Within HSE06 hybrid DFT, the (11-20) surface of CsFeGaF6 in P312 (10.8 Å film) is found to have a nearest-neighbor distance averaged over all atoms of 1.992 Å, a z_max − z_min of the slab's atomic positions of 10.48 Å and a minimum interatomic distance of 1.764 Å.